First-principles data

crystal & space group & system & functional & remark & result \\
\hline
Co & P6$_{3}$/mmc, no. 194 & cleavage fracture on a (0001) plane decorated with Mg_Co substitutional defects, 4.78 Mg atoms/nm² (1 per 4 primitive surface cells), charge-neutral supercell, cleaved between atomic layers 1.98 Å apart, Mg on the relaxed cleavage surface & PBEsol & - & Bader charge of Mg 1.36 e; shortest Mg-Co distance 2.627 Å; height of Mg above the outermost host atom 0.93 Å; magnetic moment of Mg 0.04 μB \\
*Al(CH₃)₃ + *RhCl₃ → *Al(CH₃)₃Cl + *RhCl₂ on the mixed Al/Rh-terminated RhAl(110) surface & - & - & RPBE//rev-vdW-DF2 & this method puts whole depositions too far uphill; a pose with a barely broken bond is lower & reaction energy (each species adsorbed separately) -0.41 eV \\